diamond cubic Si, Ta substitutional, charge -1, spin 1, about Td symmetry, nucleus: Si with 4 Si at 2.36 Å, 6.67 Å from the atom with the most spin, mean of 12 alike by DD-PBE0 on HSE06 geometries => Voronoi atomic spin population ρ 0.001 electrons